r2SCAN+rVV10 predicts that a neutral Sn vacancy defect in SrSn₂O₃ (strontium tin oxide) in Pcca, orthorhombic (Sn-rich) has an E_f (unrelaxed) of 5.74 eV and a ΔM_tot of 2 μ_B. r²SCAN predicts that the (010) surface plane of TiNb₂O₇ (titanium niobium oxide) in Cm, monoclinic (terminated by TiNb₂O₇ over TiNb₂O₇) has a surface energy σ of 0.96 J m⁻².